Computed values

1. full-Heusler Co2CrSi: r²SCAN average Bader charge of Co -0.43 e, average Bader charge of Cr 0.80 e, average Bader charge of Si 0.06 e
2. KScNpCl6 in C2/c, No. 15: r²SCAN+U average Bader charge of K 0.88 e, average Bader charge of Sc 1.72 e, average Bader charge of Np 1.98 e, average Bader charge of Cl -0.76 e
3. C5H9N9 in P2_1/m, No. 11: r²SCAN+rVV10 average Bader charge of C 0.79 e, average Bader charge of H 0.09 e, average Bader charge of N -0.53 e
4. C13H9CdN5S5 in P-1: r²SCAN+rVV10 average Bader charge of Cd 1.24 e, average Bader charge of C 0.27 e, average Bader charge of N -1.38 e, average Bader charge of H 0.16 e, average Bader charge of S 0.13 e
5. LaCo2Ga5 in Immm, No. 71: r²SCAN average Bader charge of La 1.51 e, average Bader charge of Co -0.66 e, average Bader charge of Ga -0.04 e
6. MgNi4Zn in F-43m, No. 216: r²SCAN average Bader charge of Mg 1.63 e, average Bader charge of Ni -0.46 e, average Bader charge of Zn 0.23 e
7. LiHgI3 in Cmc21: r²SCAN+rVV10 average Bader charge of Li 0.91 e, average Bader charge of Hg 0.44 e, average Bader charge of I -0.45 e
8. Sc2Co3Pt in R-3m: r²SCAN average Bader charge of Sc 1.54 e, average Bader charge of Co -0.45 e, average Bader charge of Pt -1.73 e